Calculated properties

With transition-state theory on rev-vdW-DF2//r²SCAN+rVV10, we obtain for tricarbonyl(2,3-dimethylbutadiene)ruthenium adsorbed on a full inhibitor layer of trimethoxy(propyl)silane (bound by Si(nPr)(OMe)3 + H* → SiC5H13O2* + CH4O; 2.8 per nm²), less one molecule per cell, on a-SiO2 slab with 4.1 surface OH per nm² (in-plane cell area 1.45 nm²) (remark: not checked against measurements; one patch of a glass that a learned potential made; the slab has a lower form; with estimated vibrations) a kB T² d ln k_des/dT for molecular desorption at 250 °C of 0.75 eV, a log10 k_des (k_des in s⁻¹) for desorption of the intact molecule at 150 °C of 9.5, a log10 k_des (k_des in s⁻¹) for desorption of the intact molecule at 250 °C of 11.2 and a log10 k_des (k_des in s⁻¹) for desorption of the intact molecule at 350 °C of 12.4.